[HSE06 hybrid DFT] O vacancy close to the o-Hf₀.₅Zr₀.₅O₂(100)/a-Al₂O₃ heterointerface, d = 4.6 Å from interface 2 into the orthorhombic Hf₀.₅Zr₀.₅O₂ layer, nearest neighbours 1 Hf, 2 Zr (remark: one site in one model; a metastable level; this method missed its lab check; includes rebonding): vertical transition level εv(-1 → -2) above the orthorhombic Hf₀.₅Zr₀.₅O₂ valence band maximum = 5.85 eV, E_relax after vertical transition (-1 → -2) = 0.79 eV, vertical transition level εv(-2 → -1) above the orthorhombic Hf₀.₅Zr₀.₅O₂ valence band maximum = 4.12 eV, E_relax after vertical transition (-2 → -1) = 0.94 eV, configuration-coordinate difference ΔQ between the -1 and -2 charge states = 6.3 amu^½ Å